{"formula": "Rh7SnBi2Te2", "sg": "C2/m", "xc": "r2SCAN meta-GGA", "σ_abs/V for a small spherical nanoparticle in water at λ = 400–700 nm [μm²/μm³]": 14, "σ_abs/V for a small spherical nanoparticle in water at λ = 700–1350 nm [μm²/μm³]": 3.8}